Computed values

Q: What does DFT-PBEsol give for a Ni atom occupying a Ga lattice site in monoclinic Ga₂O₃ (octahedral Ga site, charge -1, 2 unpaired electrons)?
A: The on-site force constant of Ni (softest direction) is 10.7 eV/Å², the on-site force constant of Ni (intermediate direction) is 14.9 eV/Å² and the on-site force constant of Ni (stiffest direction) is 15.6 eV/Å².

Q: What does DFT-HSE06 give for Ni at an interstitial site in alpha-Al₂O₃ (+2 charge state with 2 unpaired e⁻)?
A: The on-site force constant of Ni (softest direction) is 23.2 eV/Å², the on-site force constant of Ni (intermediate direction) is 23.2 eV/Å² and the on-site force constant of Ni (stiffest direction) is 32.5 eV/Å².